Computed values

With r2SCAN+rVV10, we obtain for MnCrO4 (C2/m, #12) a formation energy per atom of -1.99 eV per atom.
Calculations on La2C3 (I-43d) with r2SCAN yield a formation energy per atom of -0.30 eV per atom.
Calculations on K4BeSb2 (R-3m, #166) with HSE06 yield a formation energy per atom of -0.42 eV per atom.
Calculations on BaGaSnH (P3m1) with PBE yield a formation energy per atom of -0.52 eV per atom.
Calculations on Ba2Lu3F13 (Cm, #8) with PBE yield a formation energy per atom of -3.94 eV per atom.
With r2SCAN+D4, we obtain for U2RhBi2 (Pn-3m, #224) a formation energy per atom of -0.40 eV per atom.
Calculations on TiAuB (Cmcm, #63) with r2SCAN yield a formation energy per atom of -0.72 eV per atom.
With r2SCAN, we obtain for α′-Ag3In a formation energy per atom of -0.04 eV per atom.
With r2SCAN, we obtain for TaIr7 (P4/mmm) a formation energy per atom of -0.30 eV per atom.
Calculations on CsBaFe4P4 (P4/mmm, #123) with r2SCAN yield a formation energy per atom of -0.64 eV per atom.
With r2SCAN, we obtain for Ti2FeN (P63/mmc, #194) a formation energy per atom of -0.92 eV per atom.
With r2SCAN, we obtain for MnPdAs (P4/nmm, #129) a formation energy per atom of -0.42 eV per atom.